First-principles data

Calculations on an O atom (bonded to 1 Ga and 2 Zn; 1.97 Å from the defect) at interstitial H (charge -1; as a hydroxyl; nearest metals Zn at 2.4 Å, Zn at 2.4 Å, Ga at 2.5 Å, Zn at 2.9 Å and Zn at 3.1 Å) in amorphous Ga-Zn oxide (Ga:Zn = 1:2) with r2SCAN (remark: such values missed their lab check; a learned potential made the glass; metals trap two of the electrons, and in HSE06 such forms are almost never as stable as charge +1; includes a lasting rearrangement of the glass) yield a ¹⁷O NMR quadrupolar coupling parameter C_Q of 3.83 MHz and an asymmetry parameter of the nuclear quadrupole interaction of 0.63.
Calculations on an O atom (bonded to 2 Ga and 1 Zn; 3.14 Å from the defect) at an O vacancy (charge 0; the missing O was bonded to 1 In and 2 Zn; nearest metals Zn at 1.6 Å, Zn at 1.6 Å, In at 2.1 Å, Zn at 2.8 Å and In at 3.0 Å) in In-Ga-Zn oxide (amorphous, 1:1:2 metal atomic ratio) with r2SCAN (remark: such values missed their lab check; a learned potential made the glass) yield a ¹⁷O NMR quadrupolar coupling parameter C_Q of 6.00 MHz and an asymmetry parameter of the nuclear quadrupole interaction of 0.28.
Calculations on an O atom (bonded to 2 In and 2 Ga; 3.91 Å from the defect) at an O vacancy (charge +2; the missing O was bonded to 3 In; nearest metals In at 2.2 Å, In at 2.3 Å, In at 2.5 Å, In at 3.4 Å and In at 3.4 Å) in amorphous In-Ga-O with In:Ga = 2:1 with r2SCAN (remark: such values missed their lab check; a learned potential made the glass) yield a ¹⁷O NMR quadrupolar coupling parameter C_Q of -1.40 MHz and an asymmetry parameter of the nuclear quadrupole interaction of 0.76.
Calculations on an O atom (bonded to 2 In and 2 Zn; 3.17 Å from the defect) at interstitial H (charge +1; as a hydroxyl; nearest metals In at 2.6 Å, In at 2.6 Å, In at 2.8 Å, Zn at 2.9 Å and Zn at 3.1 Å) in amorphous In-Zn-O with In:Zn = 1:1 with r2SCAN (remark: such values missed their lab check; a learned potential made the glass) yield a ¹⁷O NMR quadrupolar coupling parameter C_Q of -2.75 MHz and an asymmetry parameter of the nuclear quadrupole interaction of 0.85.